According to r2SCAN+rVV10, orthorhombic Rb₂NaInSb₂ (Ibam) has a formation energy of -0.61 eV/atom.